Task: estimate the r²SCAN+rVV10 result for RaMgS2 [Pmmn].
Answer: CBM effective mass 0.47 m_e